DFT results

CdSiN2 (space group I-42d), -2.4% biaxial strain in the (001) plane
functional: HSE06
volume per atom: 12 Å³/atom